| formula | symmetry | system | theory | remark | Voronoi atomic spin population ρ [electrons] |
|---|---|---|---|---|---|
| 4H-SiC | - | C self-interstitial next to vanadium substituting for Si, 4H polytype, charge +2, spin 1/2, on the quasi-cubic site of Si, about Cs symmetry, nucleus: V with 5 C at 1.78 to 2.13 Å and 3 Si at 2.47 to 2.56 Å, part of the defect and with the most spin | DD-PBE0 on HSE06 geometries | - | 0.366 |
| monoclinic HfO$_{2}$ | P2$_{1}$/c, No. 14 | Ta substituting for Hf next to Ca substituting for Hf (Ta$_{\mathrm{Hf}}$–Ca$_{\mathrm{Hf}}$), charge 0, spin 1/2, about C1 symmetry, nucleus: Hf with 7 O at 2.03 to 2.23 Å, 3.2 Å from the atom with the most spin | r2SCAN on HSE06 geometries | this charge is never the stable one | -0.003 |
| diamond cubic Si | Fd-3m | Ge on Si's site next to interstitial Cu, charge 0, spin 1/2, about C2v symmetry, nucleus: Si with 4 Si at 2.36 Å, 4.71 Å from the atom with the most spin, mean of 2 alike | PBEsol on HSE06 geometries | probably depends on the cell's size | 0.005 |
| HfZrO$_{4}$ | Pc, No. 7 | W substituting for Hf next to Si substituting for Hf (W$_{\mathrm{Hf}}$–Si$_{\mathrm{Hf}}$), polar orthorhombic phase, Hf and Zr in alternate (001) planes, charge 0, spin 1, about C1 symmetry, nucleus: Si with 4 O at 1.65 to 1.70 Å, part of the defect, 4.15 Å from the atom with the most spin | PBEsol on HSE06 geometries | - | 0.003 |